Simulation summary

At the HSE06 level, Pb3SnSeTe3 in P4/mmm (+2% biaxial strain parallel to (001)) shows a calculated electronic band gap of 0.31 eV. At the SCAN+rVV10 level, Na2GeSeTe in P2_1/m (remark: doubtful: it includes the strain energy of another functional's geometry) shows an E_f of -0.73 eV per atom. At the HSE06 level, L21 MnRh2Si shows a net spin moment of 1.26 μB/atom. When WS2 (P63/mmc) is measured, the smallest direct gap is 2.0 eV (300 K, A exciton transition energy, exciton binding not added). At the LDA level, 2H-WS2 in P6_3/mmc shows a calculated direct band gap of 1.745 eV. According to HSE06+D3, Mg3CdAt8 in I-42m has an average volume per atom of 44.9 Å3/atom. According to r2SCAN+rVV10, ZrGa2Ge in I4/mmm has an average volume per atom of 17.1 Å3/atom. According to PBEsol, RbK2OCl in P4/mbm has an E_f of -1.41 eV per atom. According to HSE03, Nb2PdSi2 in Immm has a calculated electronic band gap of 0.00 eV. At the PET-OMat-S (machine-learned potential) level, In2Ga2AsSb2P in Pm shows a polycrystalline longitudinal elastic wave velocity v_l of 4.006 km s⁻¹, an aggregate shear-wave velocity V_S of 2.261 km s⁻¹ and a Debye temperature (elastic) of 243.8 K. At the HSE06 level, MgTiAuCu in F-43m (keeping the MgTiAuAg lattice) shows a density of states within about 0.2 eV of the Fermi energy of 0.433 states/eV per atom and a mean Fermi velocity ⟨v_F⟩ of 4.953 10⁵ m/s. At the WC level, NaErSe2 in R-3m shows a density of states within about 0.2 eV of the Fermi energy of 4.100 states/eV per atom, a mean Fermi velocity ⟨v_F⟩ of 0.278 10⁵ m/s, a spin polarization P close to the Fermi level of -96.96 % and a largest on-site spin moment of 2.659 Bohr magnetons. At the MACE-MPA-0 (machine-learned potential) level, MgScIrPb in F-43m shows an average volume per atom of 19.1 Å3/atom.